We ran PBEsol on HSE06 geometries on Mn on B's site in BN in F-43m (charge -1, spin 5/2, about Td symmetry) and found that its net spin on all the B atoms is 0.37 electrons, its net spin on all the Mn atoms is 3.88 electrons and its net spin on all the N atoms is 0.75 electrons. When a boron–phosphorus defect pair (BGa–PN) in wurtzite GaN in P6₃mc, No. 186 (q = +1, S = 1/2, approximate Cs symmetry) is calculated with DD-PBE0 on HSE06 geometries (remark: this charge is never the stable one), the net spin on all the B atoms is 0.06 electrons, the net spin on all the Ga atoms is 0.05 electrons, the net spin on all the N atoms is 0.56 electrons and the net spin on all the P atoms is 0.34 electrons. When B on Si's site next to Ga on Si's site in 4H-SiC in P63mc (4H polytype, charge -1, spin 1/2, on the hexagonal site of Si and the hexagonal site of Si, about C1 symmetry) is calculated with r2SCAN on HSE06 geometries, the net spin on all the B atoms is 0.00 electrons, the net spin on all the C atoms is 0.91 electrons, the net spin on all the Ga atoms is 0.06 electrons and the net spin on all the Si atoms is 0.04 electrons.